First-principles data

According to r2SCAN, CaPd2F8 (calcium palladium fluoride) (C2/m) has a nearest neighbours (Pd–F) of 1.92 Å and a nearest neighbours (Ca–F) of 2.23 Å.